1. Co2Ni2Pt (#166): EAM (force field) lowest optical phonon frequency at Γ (imaginary shown as negative) 57.93 1/cm
2. LiZnF3 (Pm-3m): DFT (LDA) lowest optical phonon frequency at Γ (imaginary shown as negative) -191.7 1/cm, mean electronic dielectric constant ε∞ 3.723, static refractive index n(0) averaged over directions 1.929, ne − no 0.000
3. MoP2 (#12): SevenNet-0 (machine-learned potential) lowest optical phonon frequency at Γ (imaginary shown as negative) 114.0 1/cm
4. ZrSnSe3Te, sheet, -1.5% biaxial strain in its plane: DFT-PBEsol lowest optical phonon frequency at Γ (imaginary shown as negative) 47.15 1/cm
5. wurtzite CdTe (P63mc): DFT-r2SCAN lowest optical phonon frequency at Γ (imaginary shown as negative) 28.28 1/cm
6. CdGa3MgO8Sc (#160): MACE-MPA-0 (machine-learned potential) lowest optical phonon frequency at Γ (imaginary shown as negative) 115.7 1/cm
7. AlAs4Ga4Sb (#160): SevenNet-0 (machine-learned potential) lowest optical phonon frequency at Γ (imaginary shown as negative) 31.59 1/cm
8. BaSnF4 (P4/nmm), +1% uniaxial strain along [110]: PBE+D3(BJ) lowest optical phonon frequency at Γ (imaginary shown as negative) 33.12 1/cm, mean electronic dielectric constant ε∞ 3.160, static refractive index n(0) averaged over directions 1.778
9. cinnabar-type HgTe, +1.5% biaxial strain parallel to (0001): PET-MAD-S 1.6 (machine-learned potential) lowest optical phonon frequency at Γ (imaginary shown as negative) 24.33 1/cm
10. AgTi2 (#139), same cell size and shape as Zr2Ag: DFT-r2SCAN lowest optical phonon frequency at Γ (imaginary shown as negative) 70.54 1/cm
11. Al2Cu (#164), +3% biaxial strain parallel to (11-20): DFT-PBE lowest optical phonon frequency at Γ (imaginary shown as negative) 134.8 1/cm
12. B2GaN4Sc (#8): DFT-PBEsol lowest optical phonon frequency at Γ (imaginary shown as negative) 135.3 1/cm, mean electronic dielectric constant ε∞ 6.721, static refractive index n(0) averaged over directions 2.592
13. AuB2C2Li (#164): PET-OMat-S (machine-learned potential) lowest optical phonon frequency at Γ (imaginary shown as negative) 30.55 1/cm
14. AsIn2N (#31), +1.2% biaxial strain parallel to (001): MACE-MPA-0 (machine-learned potential) lowest optical phonon frequency at Γ (imaginary shown as negative) 43.99 1/cm
15. AgIn (#123): PET-OMat-S (machine-learned potential) lowest optical phonon frequency at Γ (imaginary shown as negative) 74.79 1/cm
16. ThAl2 (P6/mmm), +2.4% uniaxial strain along [0001], other dimensions held: MACE-MPA-0 (machine-learned potential) lowest optical phonon frequency at Γ (imaginary shown as negative) 135.9 1/cm